First-principles data

We ran DFT-r2SCAN on Ti2LaKO6 (space group I-42m) and found that its optical dielectric constant calculated with r2SCAN is 5.96.

When ReW2B2C (space group Cmmm) is calculated with BEEF-vdW, the theoretical density is 15.47 g/cm3 and the density of states at the Fermi level is 0.38 per eV per atom.

When CrKOF2 (space group Pmma) is calculated with DFT-PBE, the cell volume per atom is 12.7 Å³/atom.

When VCrLiO4F (space group P-1) is calculated with r2SCAN+U, the ΔHf is -2.54 eV/atom.

When Ti2AcNaO6 (space group Fm-3m) is calculated with DFT-r2SCAN, the magnetic moment is 0.00 μ_B/atom.

When CuTlLi2F6 (space group R-3) is calculated with DFT-r2SCAN, the theoretical density is 4.68 g/cm3 and the crystal binding energy relative to isolated atoms is 3.80 eV/atom.

We ran DFT-HSE06 on PuF4 (plutonium(IV) fluoride) (space group P-421c) and found that its highest magnetic moment on any atom is 3.60 Bohr magnetons, its net magnetization is 0.69 T and its energy of the lowest non-ferromagnetic order relative to the ferromagnetic state is 0.0 meV per magnetic atom.

We ran an optimally tuned hybrid with spin-orbit coupling on ZnNaP (space group P4/nmm) and found that its calculated electronic band gap is 1.85 eV.

When ScAgSe2 (space group R3m) is calculated with DFT-PBE, the ΔHf is -1.10 eV/atom.

When Sc2CF2 (space group R-3m) is calculated with a learned potential, at 300 K with vibrations, on a structure that the potential relaxed and DFT didn't, the volume at 300 K from a machine-learned potential including vibrational effects is 13.37 Å³/atom.

When Ba3Li4Ge2N6 (space group C2/m) is calculated with a learned potential, on a structure that the potential relaxed and DFT didn't, the equilibrium volume V0 from ML force field relaxation only (no DFT relaxation) is 13.98 Å³/atom, the ΔEf with both energy and relaxation from an ML potential instead of DFT is -0.642 eV/atom and the machine-learned force field energy above the hull of competing phases (MLFF-optimised geometry, not optimised by DFT) is 6 meV/atom.

When YbHCl (space group P4/nmm) is calculated with DFT-r2SCAN, the magnetic moment is 0.00 μ_B/atom.